[the study of doping limits (r2SCAN+rVV10, against HSE06's band edges)] rhombohedral CdIn4Sb4Se (space group R3m): n-type doping limit below the conduction-band bottom = -0.36 eV, p-type doping limit above the valence-band top = -0.18 eV, lower doping limit = -0.36 eV